## NiCuIn in P3m1, no. 156, (11-20)-oriented surface, 10.6 Å thick film
PBE results
mean density of states in a window of roughly ±0.2 eV centred on EF: 0.577 states/eV per atom

## HfTaC2 in R-3m, no. 166, (11-20)-oriented surface, 4.8 Å thick film
SevenNet-0 (machine-learned potential) results
specific surface energy: 3.15 J/m2

## SnGeO4 in Cmmm, no. 65, neutral interstitial fluorine (F_{i}), supercell size: 24 atoms
r²SCAN results
total magnetic moment per cell: 1 Bohr magnetons
highest spin magnetic moment among all atomic sites: 0.649 Bohr magnetons

## Si4C3Ge in P-4m2, no. 115, neutral silicon vacancy defect (Vac_{Si}) (next to 4 C), 32-atom supercell, referenced to the pure elements
r²SCAN+SOC results
remark: doubtful: it includes the strain energy of another functional's geometry
formation energy E_f: 3.94 eV